Within DFT (PBEsol), a cluster of 2 Pt atoms on W(110) precovered with 0.5 ML of O at threefold sites in a (2×1) pattern (non-reacted adsorption configuration) (remark: the same calculation in r2SCAN+rVV10 missed its lab check; rests on an intact structure that is metastable against reacting with the surface) is found to have an E_upright/heaped − E_flat of 3.13 eV. N on O's site next to O on N's site in Si2N2O [Cmc21] (charge -1, spin 1/2, about C1 symmetry, nucleus: O with 2 Si at 1.61 to 1.63 Å, 1.61 Å from the atom with the most spin) was studied in HSE06 hybrid DFT (remark: this charge is never the stable one), where its PAW-sphere p spin population of the atom equals 0.064 electrons. Within r2SCAN+rVV10 on rescaled r2SCAN geometries, the V_Al–O complex in V2AlC [P63/mmc] (remark: not checked against measurements) is found to have a log10 of the vacancy concentration per host atom required to trap 50% of the O at 100 °C of -6.6, a log10 of the vacancy concentration per host atom required to trap 50% of the O at 400 °C of -4.2 and a log10 of the vacancy concentration per host atom required to trap 50% of the O at 800 °C of -3.1. the reaction CH3OH* → CH3* + OH* on Rh(111) precovered with 2.5 Me-amd per nm² (1.57 nm² cell, Me-amd: N,N'-dimethylacetamidinate) was studied in RPBE//rev-vdW-DF2 (remark: the barrier may be too high, as the path starts above the reactants' lowest state; it binds differently on the clean surface; the clean surface's cell may differ in width), where its ΔE_a,app (covered − clean), with gas-phase reference states equals 0.34 eV.